Calculated properties

Q: What does DFT-PBE give for rhombohedral LuSc₃Ga₂Al₂O₁₂ (R3)?
A: The C44 is 73.99 GPa and the highest zone-center phonon frequency of the computed cell is 681.8 1/cm.

Q: What does GFN1-xTB (tight binding) give for In5P4As (R3m)?
A: The C44 is 19.62 GPa.

Q: What does PET-OMat-S+D3(BJ) (machine-learned potential) give for trigonal ordered InSe₀.₇₅S₀.₂₅ (P3m1)?
A: The C44 is 5.37 GPa and the isotropic Poisson ratio (VRH) is 0.316.

Q: What does DFT (r2SCAN) give for trigonal Cd₂HgSe₂S (P3m1)?
A: The C44 is 13.08 GPa, the highest zone-center phonon frequency of the computed cell is 284.7 1/cm, the isotropic Poisson ratio (VRH) is 0.371, the polycrystalline longitudinal elastic wave velocity v_l is 3.477 km/s, the v_t (polycrystal) is 1.574 km/s and the elastic-constant Debye temperature T_D is 174.2 K.

Q: What does Stillinger-Weber (force field) give for rhombohedral ordered Cd₀.₂Hg₀.₂Zn₀.₆S (R3m)?
A: The C44 is 26.51 GPa, the isotropic Poisson ratio (VRH) is 0.330, the polycrystalline longitudinal elastic wave velocity v_l is 4.991 km/s, the v_t (polycrystal) is 2.512 km/s and the elastic-constant Debye temperature T_D is 300.5 K.

Task: estimate the SevenNet-0 (machine-learned potential) result for rhombohedral Co₆PdPtSi₈ (R3).
Answer: C44 67.94 GPa, highest zone-center phonon frequency of the computed cell 409.6 1/cm, enthalpy of mixing ΔH_mix from the R3 end members Co₃PdSi₄ and Co₃PtSi₄ 0.704 meV atom⁻¹, isotropic Poisson ratio (VRH) 0.359, polycrystalline longitudinal elastic wave velocity v_l 6.019 km/s and v_t (polycrystal) 2.824 km/s

Task: estimate the SevenNet-0 (machine-learned potential) result for rhombohedral ordered Hf₀.₅Zr₀.₅TaNbVC₄ (R3m).
Answer: C44 132.5 GPa and highest zone-center phonon frequency of the computed cell 632.4 1/cm

Q: What does SevenNet-l3i5 (machine-learned potential) give for rhombohedral AlScO₃ (R32)?
A: The C44 is 90.53 GPa, the highest zone-center phonon frequency of the computed cell is 670.1 1/cm, the isotropic Poisson ratio (VRH) is 0.290, the polycrystalline longitudinal elastic wave velocity v_l is 9.162 km/s, the v_t (polycrystal) is 4.984 km/s and the elastic-constant Debye temperature T_D is 759.8 K.
In the lab, AlScO3 (perovskite, Pnma) shows a longitudinal speed of sound of 10.08 km/s (isotropic aggregate value) and a transverse speed of sound of 5.72 km/s (isotropic aggregate).

Task: estimate the PET-OMat-S (machine-learned potential) result for trigonal AgCuAl₃ (P3m1).
Answer: C44 20.95 GPa, isotropic Poisson ratio (VRH) 0.390, polycrystalline longitudinal elastic wave velocity v_l 4.792 km/s, v_t (polycrystal) 2.036 km/s and elastic-constant Debye temperature T_D 268.8 K

Task: estimate the SevenNet-0 (machine-learned potential) result for AuFeSe2 (R3m).
Answer: C44 10.10 GPa, isotropic Poisson ratio (VRH) 0.369, polycrystalline longitudinal elastic wave velocity v_l 2.621 km/s, v_t (polycrystal) 1.194 km/s and elastic-constant Debye temperature T_D 139.8 K

Q: What does MACE-MPA-0+D3(BJ) (machine-learned potential) give for trigonal ordered In₀.₂₅Ga₀.₇₅Se₀.₆₂₅S₀.₃₇₅ (P3m1)?
A: The C44 is 11.71 GPa and the isotropic Poisson ratio (VRH) is 0.253.

Task: estimate the MACE-MPA-0 (machine-learned potential) result for trigonal MnZnSe₂ (P3̄m1).
Answer: C44 10.64 GPa, isotropic Poisson ratio (VRH) 0.393, polycrystalline longitudinal elastic wave velocity v_l 3.849 km/s, v_t (polycrystal) 1.617 km/s and elastic-constant Debye temperature T_D 201.0 K

Q: What does PET-OMat-S (machine-learned potential) give for Ge9Si (R3m)?
A: The C44 is 39.64 GPa.

Task: estimate the SevenNet-l3i5 (machine-learned potential) result for trigonal NbZrCN (P3m1).
Answer: C44 142.5 GPa

Q: What does DFT-PBE give for Ga7AsP3Sb3 (R3)?
A: The C44 is 34.46 GPa, the highest zone-center phonon frequency of the computed cell is 335.9 1/cm, the enthalpy of mixing ΔH_mix from the R3 end members Ga₇As₄Sb₃ and Ga₇P₄Sb₃ is 1.511 meV atom⁻¹, the isotropic Poisson ratio (VRH) is 0.230, the empirically estimated Vickers hardness is 5.820 GPa and the polycrystalline longitudinal elastic wave velocity v_l is 4.742 km/s.

Task: estimate the MACE-MPA-0 (machine-learned potential) result for Mn3Zn2Al (P4/mmm).
Answer: C44 112.3 GPa